At the vdW-DF2 level, tetragonal ordered Hg0.8Zn0.2Se0.2Te0.8 (#119) shows an energy of formation of -0.1 eV/atom. According to PBEsol, IrIn4 (Im-3m) has a bulk modulus of 86 GPa. At the r2SCAN level, tetragonal thallium cadmium lead sulfide (Tl2CdPbS4) (#121) shows a mean electron mass of 0.49 m_e. According to r2SCAN, orthorhombic NbV5 intermetallic (#65) has an elastic Debye temperature of 281.4 K.